Calculated properties

strontium astatide (space group P$\bar{3}$m1, trigonal) (constrained to the CaAt$_2$ lattice) was studied in HSE06+D3, where its C$_{33}$ equals 22.63 GPa, its C$_{44}$ equals 5.31 GPa and its Voigt-Reuss-Hill Poisson ratio ν$_{VRH}$ equals 0.319.
Bi2O2Te (space group I4/mmm) was studied in DFT-PBEsol, where its C$_{33}$ equals 103.6 GPa, its C$_{44}$ equals 32.19 GPa, its Voigt-Reuss-Hill Poisson ratio ν$_{VRH}$ equals 0.295, its longitudinal sound speed in the polycrystalline material equals 3.687 km/s, its shear sound speed (polycrystalline) equals 1.988 km/s and its Debye temperature (elastic) equals 243.9 K.
Within DFT-r2SCAN, SrPtSn$_2$Ge (space group I4mm, tetragonal) is found to have a C$_{33}$ of 120.3 GPa, a C$_{44}$ of 33.59 GPa, a Voigt-Reuss-Hill Poisson ratio ν$_{VRH}$ of 0.315, a longitudinal sound speed in the polycrystalline material of 3.796 km/s, a shear sound speed (polycrystalline) of 1.973 km/s and a Debye temperature (elastic) of 227.3 K.
potassium bifluoride (space group P6$_3$/mmc, hexagonal) (constrained to the TlHF$_2$ lattice) was studied in DFT-PBEsol, where its C$_{33}$ equals 33.40 GPa, its C$_{44}$ equals 4.97 GPa, its Voigt-Reuss-Hill Poisson ratio ν$_{VRH}$ equals 0.245, its longitudinal sound speed in the polycrystalline material equals 3.439 km/s, its shear sound speed (polycrystalline) equals 1.997 km/s and its Debye temperature (elastic) equals 246.3 K.
Within DFT-PBEsol, KTlCl$_2$ (space group R$\bar{3}$m, rhombohedral) is found to have a C$_{33}$ of 28.20 GPa, a C$_{44}$ of 14.84 GPa, a Voigt-Reuss-Hill Poisson ratio ν$_{VRH}$ of 0.315, a longitudinal sound speed in the polycrystalline material of 2.793 km/s, a shear sound speed (polycrystalline) of 1.452 km/s and a Debye temperature (elastic) of 153.8 K.
Rb$_2$SCl$_4$ (space group I4/mmm, tetragonal) was studied in DFT-PBEsol, where its C$_{33}$ equals 23.51 GPa, its C$_{44}$ equals 7.81 GPa, its Voigt-Reuss-Hill Poisson ratio ν$_{VRH}$ equals 0.260, its longitudinal sound speed in the polycrystalline material equals 2.905 km/s, its shear sound speed (polycrystalline) equals 1.654 km/s and its Debye temperature (elastic) equals 173.5 K.
V$_3$NbRu$_2$ (space group P4/mmm, tetragonal) was studied in DFT-PBEsol, where its C$_{33}$ equals 377.7 GPa, its C$_{44}$ equals 64.49 GPa, its Voigt-Reuss-Hill Poisson ratio ν$_{VRH}$ equals 0.363, its longitudinal sound speed in the polycrystalline material equals 6.136 km/s, its shear sound speed (polycrystalline) equals 2.849 km/s and its Debye temperature (elastic) equals 398.4 K.
Sc$_2$FeAl$_4$Sn$_2$ (space group I4/mmm, tetragonal) was studied in DFT-r2SCAN, where its C$_{33}$ equals 180.5 GPa, its C$_{44}$ equals 30.95 GPa, its Voigt-Reuss-Hill Poisson ratio ν$_{VRH}$ equals 0.270, its longitudinal sound speed in the polycrystalline material equals 5.684 km/s, its shear sound speed (polycrystalline) equals 3.189 km/s and its Debye temperature (elastic) equals 397.0 K.